First-principles data

formula  space group  method  average interband ε₂ between 800 and 2500 nm
La10Si8O3  P6/mmm  r2SCAN  14